First-principles data

the Sr-Mg-In compound Sr3Mg2In9 (Immm, orthorhombic) was studied in r2SCAN meta-GGA, where its atomic volume equals 27.6 A^3/atom.
Within r²SCAN+rVV10, BaPb5Br12 (C2/m) is found to have an energy above the convex hull of 60 meV atom⁻¹, a cohesive energy (E_coh) of 3.22 eV per atom, a theoretical density of 5.47 g/cm3 and a spin-orbit-corrected formation energy per atom of -1.166 eV per atom.
NiCu2Au (P4/mmm) was studied in r2SCAN meta-GGA, where its imaginary dielectric function ε_2 (interband only) at 0.5 eV equals 46, its imaginary dielectric function ε_2 (interband only) at 0.75 eV equals 54, its imaginary dielectric function ε_2 (interband only) at 1 eV equals 41, its imaginary dielectric function ε_2 (interband only) at 1.25 eV equals 30, its imaginary dielectric function ε_2 (interband only) at 1.5 eV equals 24 and its imaginary dielectric function ε_2 (interband only) at 2 eV equals 17.
Within HSE06 hybrid DFT, the iron nickel arsenide Fe3NiAs2 (Pmc21, orthorhombic) is found to have a computed E_gap of 0.00 eV.